r2SCAN run on B2 RuZr in Pm-3m (remark: without LO-TO splitting) finished: highest optical phonon frequency at Γ = 187 cm^-1